With r2SCAN+U, we obtain for orthorhombic gadolinium nickelate (GdNiO3) (Pnma) a formation energy of -2.4 eV/atom. With r²SCAN, we obtain for AgAlSeS (Cc) a formation energy of -0.8 eV/atom.